DFT results

- orthorhombic ScBiO2Se (Cmcm, #63): DFT (PBE) CBM effective mass 0.55 m₀
- SnSSe (P3m1), sheet, 4 layers: DFT-LDA CBM effective mass 0.35 m₀
- Li3AgMg2C4O12 (P1): DFT (PBEsol) CBM effective mass 1.34 m₀
- rhombohedral Mg2HgZn2Te5 (R3m, #160): RPBE CBM effective mass 0.09 m₀
- rhombohedral SbI3, two-dimensional (2D) nanosheet, 1 layer thick: PBE+D3(BJ) CBM effective mass 0.36 m₀
- CdI2-type SnSe2, two-dimensional (2D) nanosheet, 1 layer thick: DFT (r2SCAN) CBM effective mass 0.33 m₀
- orthorhombic Pb2ZrTiO6 (Amm2, #38): DFT-LDA CBM effective mass 0.29 m₀
- monoclinic Hf2TiZrS8 (P2/m, #10): PBE+rVV10L (remark: doubtful) CBM effective mass 0.58 m₀
- Mg2Cd3ZnO6 (C2/m): AM05 CBM effective mass 0.17 m₀
- 2H β-GaSe, two-dimensional (2D) nanosheet, 3-layer stack: DFT-LDA CBM effective mass 0.13 m₀
- tetragonal CdAlInTe4 (I-4, #82): PBEsol+D3(BJ) (remark: doubtful) CBM effective mass 0.39 m₀
- orthorhombic HfSnS4 (Imma, #74): DFT (PBEsol) CBM effective mass 0.26 m₀